{"compound": "OH on clean Mo(110)", "system": "adsorbed as the whole molecule, 0.89 per square nanometre", "method": "r2SCAN+rVV10", "shortest O-Mo bond length between adsorbate and surface [Å]": 2.14, "largest change in oxygen-hydrogen bond length on adsorption [Å]": -0.009}